First-principles data

## KFeHf2O6 (Amm2, orthorhombic)
DFT-PBEsol results
remark: not the ground state
cell volume per atom: 13.7 Å3/atom